lanthanum hydride (La₂H₅) [P6₃/mmc]; r2SCAN+rVV10; magnetization M: 0.00 μ_B/atom
Ba2Zr2O5 [P4/mmm]; r²SCAN; lowest of the three principal plasma energies: 1.51 eV; fraction of incident solar radiation absorbed by a flat surface: 77 %; plasmonic figure of merit −ε′/ε″ at 633 nm: 0.00; optical reflectivity at a wavelength of 633 nm: 25 %; T_vis (daylight, 10 nm thick film): 83 %; 633 nm reflectivity contrast between light polarizations: 40 points
LaRuOsGe2 [I-4m2]; r2SCAN+rVV10; heat of formation: -0.61 eV atom⁻¹
strontium palladium copper arsenide (SrPdCuAs₂) [I4̄m2]; r²SCAN; heat of formation: -0.72 eV atom⁻¹
β1-NiZn; linear response in PBEsol; electron-phonon interaction constant λ: 0.12
NbSb₂ (niobium diantimonide) [C2/m]; vdW-DF3-opt2; theoretical density: 8.20 g/cm³; energy above the lowest-energy combination of other phases: -88 meV atom⁻¹; density of states at the Fermi level: 0.14 per eV per atom [lab value: density = 8.22 g/cm³ (monoclinic)]
CsAuF₄ (cesium tetrafluoroaurate) [I4̄m2]; r²SCAN (remark: without LO-TO splitting); highest Γ-point phonon frequency: 590 cm⁻¹
ordered Hf₀.₅Zr₀.₅N [P6₃/mmc]; phonons alone in PBEsol, at 300 K; electron MFP at 300 K: 23.3 nm